At the r²SCAN+SOC level, CaInClBr2 (space group Cmcm) shows an electron effective mass of 1.88 m_e.